Computed values

Within r2SCAN meta-GGA, In2Ga2NP2As (Pmm2) is found to have a density of states within about 0.4 eV of the Fermi level of 0.026 states/eV per atom, a highest zone-centre vibration of the computed cell of 509.3 cm⁻¹ and an energy of mixing from In4NP2As and Ga4NP2As in the Pmm2 structure of 48.67 meV/atom.